DFT results

In1 Mg2 O6 V1 (R3, No. 146)
functional: SevenNet-l3i5 (machine-learned potential)
Voigt–Reuss–Hill shear modulus: 58.64 GPa
E_VRH: 154.0 GPa
elastic stiffness constant C11: 244.9 GPa
elastic stiffness constant C12: 122.8 GPa
elastic stiffness constant C13: 78.30 GPa
elastic stiffness constant C33: 202.9 GPa